Simulation summary

a 2-atom Zn cluster on monolayer 1T-PtSe2, lowest heaped or upright form by r2SCAN+rVV10 => minimum intra-cluster Zn-Zn bond length 2.58 angstrom, shortest bond length to surface Se 2.72 angstrom, overall charge state of the cluster from Bader charge analysis 0.43 e, net spin magnetization of the cluster by Hirshfeld partitioning 0.0 μB, adhesion energy from a single-point free-cluster reference at the supported geometry (positive if bound) 0.62 eV
Zn 6-atom cluster supported on TiN(111) with a complete O layer occupying the next layer of N sites, lowest heaped or upright form by r2SCAN+rVV10 (remark: an idealized termination) => minimum intra-cluster Zn-Zn bond length 2.34 angstrom, shortest bond length to surface O 1.90 angstrom, overall charge state of the cluster from Bader charge analysis 2.83 e, net spin magnetization of the cluster by Hirshfeld partitioning 0.0 μB, adhesion energy from a single-point free-cluster reference at the supported geometry (positive if bound) 5.10 eV
3-atom zinc nucleus on the clean InP(110) surface, lowest heaped or upright form by r2SCAN+rVV10 => minimum intra-cluster Zn-Zn bond length 2.50 angstrom, shortest bond length to surface P 2.42 angstrom, overall charge state of the cluster from Bader charge analysis 0.44 e, net spin magnetization of the cluster by Hirshfeld partitioning 0.0 μB, adhesion energy from a single-point free-cluster reference at the supported geometry (positive if bound) 2.64 eV
monolayer MoTe2 with an adsorbed Zn_3 cluster, lowest flat-lying form by r2SCAN+rVV10 => minimum intra-cluster Zn-Zn bond length 2.60 angstrom, shortest bond length to surface Te 3.11 angstrom, overall charge state of the cluster from Bader charge analysis 0.16 e, net spin magnetization of the cluster by Hirshfeld partitioning 0.0 μB, adhesion energy from a single-point free-cluster reference at the supported geometry (positive if bound) 1.02 eV